First-principles data

Compound & Case & Functional & Remark & Result \\
\hline
a-GaZnO (Ga:Zn = 1:2) & O atom (neighbours Ga at 1.83 Å (which has 4 O), Zn at 2.03 Å (4 O), Zn at 2.03 Å (4 O), Zn at 2.11 Å (5 O)), non-defective cell, melt-quench realization 3, spectrum broadened by 1 eV, photon energies calibrated using the experimental ZnO peak & r²SCAN with a full core hole & not checked against measurements; a learned potential made the glass & peak cross-section of the O K-edge absorption (1st of 2 peaks) 1.18 Mb; peak cross-section of the O K-edge absorption (2nd of 2 peaks) 0.47 Mb \\
a-InZnO (In:Zn = 5:1) & O atom (neighbours In at 2.07 Å (which has 5 O), In at 2.10 Å (6 O), In at 2.17 Å (6 O), In at 2.38 Å (6 O)), non-defective cell, melt-quench realization 4, spectrum broadened by 1 eV, photon energies calibrated using the experimental ZnO peak & LAK with a full core hole on r²SCAN geometries & not checked against measurements; a learned potential made the glass & peak cross-section of the O K-edge absorption (1st of 3 peaks) 0.94 Mb; peak cross-section of the O K-edge absorption (2nd of 3 peaks) 0.72 Mb; peak cross-section of the O K-edge absorption (3rd of 3 peaks) 0.73 Mb \\
amorphous InGaZnO4 (cooled at 3 K/ps) & O atom (neighbours Ga at 2.11 Å (which has 5 O), In at 2.16 Å (5 O), In at 2.18 Å (5 O), In at 2.20 Å (6 O); 3.09 Å from the defect) at an O vacancy (charge +2; the missing O was bonded to 1 Ga and 2 Zn; nearest metals Zn at 2.1 Å, Ga at 2.1 Å, Zn at 2.9 Å, In at 2.9 Å and Ga at 3.1 Å), 1 eV broadening, energy scale calibrated to ZnO's measured peak & r²SCAN with a full core hole & not checked against measurements; a learned potential made the glass; includes a lasting rearrangement of the glass & peak cross-section of the O K-edge absorption (1st of 3 peaks) 1.03 Mb; peak cross-section of the O K-edge absorption (2nd of 3 peaks) 0.94 Mb; peak cross-section of the O K-edge absorption (3rd of 3 peaks) 0.36 Mb \\
a-InGaO (In:Ga = 3:1) & O atom (neighbours Ga at 1.90 Å (which has 5 O), In at 2.12 Å (5 O), In at 2.18 Å (6 O)), non-defective cell, melt-quench realization 8, spectrum broadened by 1 eV, photon energies calibrated using the experimental ZnO peak & r²SCAN with half a core hole & not checked against measurements; a learned potential made the glass & peak cross-section of the O K-edge absorption (1st of 3 peaks) 1.11 Mb; peak cross-section of the O K-edge absorption (2nd of 3 peaks) 0.91 Mb; peak cross-section of the O K-edge absorption (3rd of 3 peaks) 0.94 Mb \\
amorphous mixed oxide of indium, gallium and zinc in the atomic proportions 3:2:1 & O atom (neighbours Ga at 1.88 Å (which has 4 O), In at 2.14 Å (6 O), In at 2.23 Å (5 O), Ga at 2.24 Å (5 O)), non-defective cell, melt-quench realization 2, spectrum broadened by 1 eV, photon energies calibrated using the experimental ZnO peak & r²SCAN with half a core hole & not checked against measurements; a learned potential made the glass & peak cross-section of the O K-edge absorption (1st of 3 peaks) 1.34 Mb; peak cross-section of the O K-edge absorption (2nd of 3 peaks) 0.95 Mb; peak cross-section of the O K-edge absorption (3rd of 3 peaks) 0.51 Mb \\
amorphous mixed oxide of indium, gallium and zinc in the atomic proportions 2:1:3 & O atom (neighbours Ga at 1.87 Å (which has 5 O), Zn at 1.97 Å (4 O), In at 2.18 Å (6 O), In at 2.49 Å (6 O)), non-defective cell, melt-quench realization 6, spectrum broadened by 1 eV, photon energies calibrated using the experimental ZnO peak & LAK with a full core hole on r²SCAN geometries & not checked against measurements; a learned potential made the glass & peak cross-section of the O K-edge absorption (1st of 5 peaks) 0.77 Mb; peak cross-section of the O K-edge absorption (2nd of 5 peaks) 0.70 Mb; peak cross-section of the O K-edge absorption (3rd of 5 peaks) 0.61 Mb; peak cross-section of the O K-edge absorption (4th of 5 peaks) 0.57 Mb; peak cross-section of the O K-edge absorption (5th of 5 peaks) 0.45 Mb \\
a-GaZnO (Ga:Zn = 5:1) & O atom (neighbours Ga at 1.81 Å (which has 4 O), Ga at 1.93 Å (5 O), Zn at 1.97 Å (4 O); 2.85 Å from the defect) at an O vacancy (charge +2; the missing O was bonded to 2 Ga and 1 Zn; nearest metals Ga at 1.6 Å, Ga at 2.4 Å, Zn at 2.8 Å, Ga at 3.4 Å and Ga at 3.6 Å), 1 eV line broadening, absolute energy scale set by the measured peak of ZnO & r²SCAN with half a core hole & not checked against measurements; a learned potential made the glass & peak cross-section of the O K-edge absorption (1st of 3 peaks) 1.39 Mb; peak cross-section of the O K-edge absorption (2nd of 3 peaks) 0.69 Mb; peak cross-section of the O K-edge absorption (3rd of 3 peaks) 0.63 Mb \\
amorphous In-Ga oxide (In:Ga = 1:5) & O atom (neighbours Ga at 1.86 Å (which has 4 O), Ga at 1.90 Å (5 O), Ga at 1.90 Å (5 O)), defect-free, quenched sample 6, 1 eV broadening, energy scale calibrated to ZnO's measured peak & r²SCAN with half a core hole & not checked against measurements; a learned potential made the glass & peak cross-section of the O K-edge absorption (the only peak) 1.68 Mb \\
a-InZnO (In:Zn = 1:2) & O atom (neighbours Zn at 2.02 Å (which has 4 O), Zn at 2.04 Å (4 O), In at 2.09 Å (5 O), In at 2.16 Å (6 O)), non-defective cell, melt-quench realization 1, spectrum broadened by 1 eV, photon energies calibrated using the experimental ZnO peak & r²SCAN with a full core hole & not checked against measurements; a learned potential made the glass & peak cross-section of the O K-edge absorption (1st of 3 peaks) 1.22 Mb; peak cross-section of the O K-edge absorption (2nd of 3 peaks) 0.92 Mb; peak cross-section of the O K-edge absorption (3rd of 3 peaks) 0.40 Mb \\
a-InZnO (In:Zn = 1:5) & O atom (neighbours Zn at 1.95 Å (which has 4 O), Zn at 1.96 Å (4 O), Zn at 1.96 Å (4 O), Zn at 1.99 Å (4 O)), 1 eV broadening applied, energies calibrated with the experimental ZnO peak, for defect-free quenched realization 1 after reorganising to a lower-energy structure & r²SCAN with a full core hole & not checked against measurements; a learned potential made the glass & peak cross-section of the O K-edge absorption (1st of 2 peaks) 1.12 Mb; peak cross-section of the O K-edge absorption (2nd of 2 peaks) 0.46 Mb \\
amorphous mixed oxide of indium, gallium and zinc in the atomic proportions 2:1:2 & O atom (neighbours Ga at 1.81 Å (which has 4 O), Zn at 2.01 Å (3 O), In at 2.43 Å (6 O), In at 2.51 Å (6 O); 3.15 Å from the defect) at an O vacancy (charge 0; the missing O was bonded to 3 In and 1 Zn; nearest metals In at 1.7 Å, Zn at 1.8 Å, In at 2.1 Å, In at 2.6 Å and Zn at 3.5 Å), 1 eV line broadening, absolute energy scale set by the measured peak of ZnO & r²SCAN with half a core hole & not checked against measurements; a learned potential made the glass & peak cross-section of the O K-edge absorption (1st of 2 peaks) 1.17 Mb; peak cross-section of the O K-edge absorption (2nd of 2 peaks) 0.88 Mb \\
amorphous In-Ga oxide (In:Ga = 2:1) & O atom (neighbours Ga at 1.87 Å (which has 5 O), In at 2.19 Å (5 O), In at 2.19 Å (6 O)), defect-free, quenched sample 3, 1 eV broadening, energy scale calibrated to ZnO's measured peak & LAK with a full core hole on r²SCAN geometries & not checked against measurements; a learned potential made the glass & peak cross-section of the O K-edge absorption (1st of 3 peaks) 1.07 Mb; peak cross-section of the O K-edge absorption (2nd of 3 peaks) 0.77 Mb; peak cross-section of the O K-edge absorption (3rd of 3 peaks) 0.76 Mb \\